Compound; Symmetry; Case; Functional; Remark; Result
indium(III) phosphide (InP); F-43m; ordered alloy formed by replacing 1 out of every 8 In atoms with Si, In7SiP8 (F-43m), uncharged cell, pure shear stress on (111) along [11-2], other stresses zero; r2SCAN; -; "strain normal to the shear plane at 1.4% shear strain 0.0 %; strain normal to the shear plane at 3.5% shear strain 0.1 %; strain normal to the shear plane at 7% shear strain 0.3 %; strain normal to the shear plane at 10.5% shear strain 0.5 %; strain normal to the shear plane at 14% shear strain 0.5 %; strain normal to the shear plane at 17.5% shear strain 0.4 %"
H_i defect in amorphous In-Ga-Zn oxide, cation ratio In:Ga:Zn = 2:2:1; -; simulation cell of 168 atoms, sample ID 8; HSE06 + transition-state theory with r²SCAN prefactors; "a learned potential made the glass; the activation energy is too high, to judge by measurements"; "E_a(D) of the defect (q = +1, 100–400 °C) 1.00 eV; log10 of the diffusion prefactor in cm²/s (charge +1, 100 to 400 °C) -1.7"
an extra Ti atom in amorphous HfO2; -; charge +1, Fermi level at mid-gap, mean over cells' lowest sites; DD-PBE0 on r²SCAN geometries; "not checked against measurements; a learned potential made the glass; an electronic state is unsure; the glass settled further in some cells; charge or spin leaves the guest in some cells"; solution energy with a gas-phase Ti atom as reference -5.34 eV
orthorhombic hafnia (HfO2); Pca21; interstitial hydrogen atom next to substitutional carbon on the oxygen site, charge 0, spin 1/2, on the O site with 3 Hf at a mean 2.10 Å, about C1 symmetry, nucleus: O with 4 Hf at 2.14 to 2.28 Å and 1 H at 2.34 Å, 2.73 Å from the atom with the most spin; DD-PBE0 on HSE06 geometries; "this charge is never the stable one; the electron may be partly the host's own"; "¹⁷O isotropic hyperfine coupling constant -8.03 MHz; electron–nuclear dipolar coupling constant T for ¹⁷O (A∥ = A_iso + 2T) -3.40 MHz; e²qQ/h for ¹⁷O -1.43 MHz; spin-up minus spin-down electron count in the atom's Voronoi cell 0.020 electrons"
gaseous SiMe3(NHMe); -; name: trimethyl(methylamino)silane; binary-encounter-Bethe (BEB) theory on G0W0 levels//ωB97X-D3(BJ); not checked against measurements; "k_iz (Maxwellian, T_e = 2 eV) 4.5e-16 m³/s; k_iz (Maxwellian, T_e = 3 eV) 3.7e-15 m³/s; k_iz (Maxwellian, T_e = 5 eV) 2.5e-14 m³/s; k_iz (Maxwellian, T_e = 10 eV) 1.3e-13 m³/s"
YAG (yttrium aluminum garnet); -; substitutional chromium on the yttrium site; r2SCAN; -; "net atomic charge of Cr from Bader analysis, defect charge state +2 2.14 e; net atomic charge of Cr from Bader analysis, defect charge state +1 2.05 e; net atomic charge of Cr from Bader analysis, defect charge state 0 1.85 e; net atomic charge of Cr from Bader analysis, defect charge state -1 1.48 e"
adsorbed Mg 5-mer on O-modified Ru(0001) (2×2 adlayer, θ = 1/4, hcp threefold sites); -; lowest-lying isomer found, unreacted with the support; r²SCAN+rVV10; "this method missed its lab check; a much lower form may have been missed; a larger cell may hold a lower, longer shape; rests on an intact structure that is metastable against reacting with the surface; the slab's magnetism may be an artefact"; "cluster binding energy per atom vs. separated adatoms on the surface (positive = bound) -0.06 eV; E_(N−1) + E_1 − E_N (adsorbed clusters and isolated adatom) -0.22 eV; energy per atom relative to the bulk metal -0.64 eV; cluster binding energy per atom with respect to atoms in vacuum (> 0 if bound) 2.46 eV; reaction energy for dissociation into adsorbed fragments of 3 and 2 atoms -0.37 eV"
wurtzite aluminum nitride; -; interstitial hydrogen atom next to substitutional germanium on the aluminum site, charge +1, spin 1/2, about Cs symmetry, nucleus: N with 4 Al at 1.87 to 1.90 Å, 2.32 Å from the atom with the most spin; HSE06; this charge is never the stable one; "principal component of A(¹⁴N) with the smallest absolute value 5.55 MHz; principal component of A(¹⁴N) with the second-largest magnitude 5.62 MHz; largest-magnitude principal value of the ¹⁴N hyperfine tensor 14.9 MHz; core polarisation term of the ¹⁴N isotropic HFCC -2.79 MHz"